LDA run on orthorhombic AlAu₂(001) surface in No. 62, 13.3 Å thick film finished: density of states within about 0.2 eV of the Fermi energy = 0.304 states/eV per atom
r2SCAN+rVV10 run on D03 GaFe₃, cobalt-on-iron substitution (next to 8 Fe), sublattice concentration 1/24 finished: substitution energy = -0.1 eV
r²SCAN run on Nb8Ru in I4/mmm finished: length of lattice vector a = 9.794 angstrom, unit cell dimension c = 3.266 angstrom, D_calc = 8.950 g/cc, mean NN distance = 2.795 angstrom, shortest interatomic distance = 2.782 angstrom
PBEsol+DMFT run on D011 Al₃Ni, iron-on-aluminum substitution (3-fold site), dopant: Fe, 8.33% finished: largest screened d-shell local moment in the paramagnetic phase = 0.268 μ_B, maximum short-time (τ = 0) d-shell moment = 1.660 μ_B
HISS run on cubic PtRhFeMg(110) surface in No. 216, 6.4 Å thick film (remark: doubtful: the cells may be in different spin or electronic states, so their differences needn't come from the stated change) finished: net magnetization = 1.1 μB per atom
HSE run on LaGa4Al in Cmcm finished: computed VBM–CBM gap = 0.0 eV
optB86b-vdW run on monoclinic Sn₄S₇Te in No. 6, neutral sulfur on the tin site (site 1 of 4), supercell of 24 atoms finished: density of states within about 0.4 eV of the Fermi energy = 0.139 states/eV per atom
ωB97X run on post-perovskite ZnNaF₃ finished: computed largest eigenvalue gap in the neighborhood of the Fermi level = 11.83 eV, computed gap between the highest occupied and lowest unoccupied levels = 11.83 eV
GGA-PBEsol run on Zr5Si2As in Fmmm finished: density of states within about 0.4 eV of the Fermi energy = 0.796 states/eV per atom
r2SCAN+SOC run on tetragonal Bi₄Sc₄TeSe₃ in No. 107 (remark: doubtful: it includes the strain energy of another functional's geometry) finished: heat of formation = -0.9 eV per atom
PET-OMat-S (machine-learned potential) run on Pd15AgSn4 in P4/mmm, neutral Pd vacancy (site 4 of 6), 40-atom cell, from the pure elements finished: ΔEf = 1.2 eV
HSE run on cubic InZnAuSc(110) surface in No. 216, 11.7 Å thick film finished: computed VBM–CBM gap = 0.0 eV
r2SCAN+rVV10 run on rhombohedral Al₃CuNi in No. 160 finished: heat of formation = -0.2 eV per atom
r2SCAN+SOC run on Zr3Ir2PdAl3 in P-62m, (10-10) surface, 18.5 Å film (remark: doubtful: it includes the strain energy of another functional's geometry) finished: surface energy = 2.3 J m⁻²
HSE run on tetragonal Pd₃NbZr₄ in No. 123 finished: density of states within about 0.2 eV of the Fermi energy = 0.814 states/eV per atom
M06-SX run on RuAl3 in P42/mnm finished: computed largest eigenvalue gap in the neighborhood of the Fermi level = 0.574 eV, computed gap between the highest occupied and lowest unoccupied levels = 0.574 eV
GGA-PBEsol run on trigonal HgCdS₂(112̄0) surface in No. 156, 10.4 Å thick film finished: surface energy = 0.3 J m⁻²
r2SCAN+rVV10 run on rhombohedral NiCo(101̄1) surface in No. 166, 8.5 Å thick film finished: net magnetization = 1.3 μB per atom
GGA-PBEsol run on monoclinic Zr₆N₅(110) surface in No. 12, 9.3 Å thick film finished: density of states within about 0.2 eV of the Fermi energy = 0.482 states/eV per atom
r2SCAN+rVV10 run on YMn3Al4O12 in Im-3 (remark: not the ground state) finished: direction-averaged hole mass mh (harmonic mean) = 3.163 mₑ, maximum atom-resolved spin moment = 3.469 μ_B
GGA-PBEsol run on tetragonal GaAuZr₄(101) surface in No. 124, 8.4 Å thick film finished: density of states within about 0.2 eV of the Fermi energy = 1.070 states/eV per atom
HSE run on monoclinic ZrK₂F₆(110) surface in No. 15, 11.3 Å thick film finished: IP = 8.6 eV
HSE run on tetragonal CsBr₂(110) surface in No. 139, 3.4 Å thick film finished: surface energy = 0.1 J m⁻²
MS-PBEl run on rhombohedral Zn₃Cu₂Rh₂(0001) surface in No. 166, 6.0 Å thick film finished: WF = 4.4 eV
r²SCAN run on AgBSe₂, germanium-on-boron substitution in a sheet, sublattice concentration 1/8 finished: total spin moment per cell = 1 μ_B, maximum atom-resolved spin moment = 0.139 μ_B
vdW-DF2 run on monoclinic GaPtRh₆ in No. 12, neutral vacancy on the platinum sublattice, supercell of 32 atoms finished: density of states within about 0.4 eV of the Fermi energy = 1.198 states/eV per atom
GGA-PBEsol run on monoclinic V₂Mg₂O₇ in No. 12, phosphorus-on-oxygen substitution (4-fold site), sublattice concentration 1/21 finished: total spin moment per cell = 1 μ_B, maximum atom-resolved spin moment = 0.365 μ_B
PET-MAD-S 1.6 (machine-learned potential) run on rhombohedral Cd₃Mg₂STe₄ in No. 160 finished: lowest optical-branch frequency at the BZ center (negative for an imaginary mode) = 20.55 cm⁻¹
r²SCAN run on orthorhombic VFeO₄ in No. 30, titanium-on-iron substitution, sublattice concentration 1/4 (remark: not the ground state; doubtful) finished: substitution energy = -5.0 eV
PET-MAD-S 1.6 (machine-learned potential) run on LiRaAgAs2 in I-4m2, neutral Ra vacancy, 25-atom cell, from the pure elements finished: ΔEf = 3.6 eV
MACE-MPA-0 (machine-learned potential) run on hexagonal Zr₃GeN₂ in No. 194, neutral vacancy on the germanium sublattice, vs. pure elements, 36 atoms/cell finished: ΔEf = 1.6 eV
GGA-PBEsol run on Sc3RuPd2 in P4/mmm finished: density of states within about 0.4 eV of the Fermi energy = 0.504 states/eV per atom